Computed values

1. Ti₄PdS₈ (titanium palladium sulfide) (space group F-43m), neutral Pd monovacancy, supercell of 52 atoms: HSE06 hybrid DFT calculated occupied-unoccupied gap 0.000 eV
2. LaMoO₄ (lanthanum molybdenum oxide) (space group C2/c), (010) slab, 5.7 Å thick film: DFT (PBEsol) calculated bandgap 0.29 eV
3. Ta₂TiO₆ (tantalum titanium oxide) (space group P4₂/mnm), neutral Ta monovacancy, 36-atom cell, chemical potentials of the pure elements: TM (remark: doubtful: it includes the strain energy of another functional's geometry) formation enthalpy 0.87 eV
4. Sc₃Pd₂Zn intermetallic (space group P4/mmm), (110) slab, 7.0 Å thick film: r2SCAN meta-GGA (remark: doubtful) N(E) within ~0.2 eV of EF 0.702 states/eV per atom
5. 3R-InSe, sheet, 1 monolayer: HSE06+D3 energy of cleavage 0.19 J m⁻²
6. LiCd₂GaS₄ (lithium cadmium gallium sulfide) (space group I-42m), neutral Ga monovacancy, 32-atom cell, chemical potentials of the pure elements: DFT (PBEsol) formation enthalpy 6.28 eV
7. Ga₂BP₃ (space group P3m1), (11-20) slab, 3.6 Å thick film: r2SCAN+D3(BJ)-ATM surface energy σ 0.66 J m⁻²
8. cadmoselite (CdSe), Mo atom occupying a Cd lattice site, 1 out of 18: DFT (PBEsol) (remark: doubtful: the moment doesn't fit the electron count, so bands are partly filled on this k-mesh) M_tot per cell 1 Bohr magnetons, maximum local spin moment 0.565 Bohr magnetons
9. BaSnS₃ (barium tin sulfide) (space group Pnma), (001) slab, 7.3 Å thick film: DFT-LDA ionisation energy 4.44 eV
10. NbS2 (space group P-6m2), sheet, 1 layer: HSE06+D3(BJ) calculated bandgap 0.00 eV [lab value: bulk NbS2 (phase not stated): band gap 0 eV (a metal, no gap)]
11. Ga3Al3N2P4 (space group Pm): HSE06 hybrid DFT calculated largest Eg near the Fermi energy 1.085 eV, calculated occupied-unoccupied gap 1.085 eV
12. Rb₂NaMnF₆ (rubidium sodium manganese fluoride), (100) film, around 12 Å in thickness: DFT (PBEsol) ionisation energy 4.72 eV
13. BeAl2SiN4 (space group I-42m): HSE06 hybrid DFT calculated largest Eg near the Fermi energy 4.710 eV, calculated occupied-unoccupied gap 4.710 eV
14. BeCd₃Te₄ (beryllium cadmium telluride) (space group P-43m): r2SCAN meta-GGA atomic volume 31.7 Å³/atom
15. L12 CrPt₃ (space group Pm-3m), Si atom occupying a Cr lattice site, 1 out of 8: PBEsol+DMFT largest long-lived d-shell local moment in the paramagnetic state 3.615 Bohr magnetons, largest equal-time local magnetic moment of any d shell 3.836 Bohr magnetons
16. KLaSiSe₄ (space group P2₁), neutral K monovacancy, supercell of 28 atoms: DFT-LDA calculated largest Eg near the Fermi energy 2.140 eV, calculated occupied-unoccupied gap 0.000 eV